Computed values

LAK on r²SCAN geometries gives an O atom (bonded to 1 In and 3 Zn; 2.66 Å from the defect) at an O vacancy holding one H (charge +1; as H on metal; the missing O was bonded to 1 In and 3 Zn; nearest metals Zn at 1.9 Å, Zn at 2.0 Å, In at 2.0 Å, Zn at 2.8 Å and Zn at 3.3 Å) in amorphous InGaZnO4 (remark: such values missed their lab check; a learned potential made the glass; includes a lasting rearrangement of the glass) a quadrupole coupling C_Q of ¹⁷O of 3.47 MHz.